calcite-type vanadium borate, no spin
functional: rSCAN
remark: doubtful: it includes the strain energy of another functional's geometry
energy relative to the ferromagnetically initialized configuration: 1354 meV per V atom

vanadium niobium oxide (VNbO$_4$) (I4$_1$md), spins alternating (001) planes
functional: RPBE
remark: doubtful: it includes the strain energy of another functional's geometry
energy relative to the ferromagnetically initialized configuration: 119.3 meV per V atom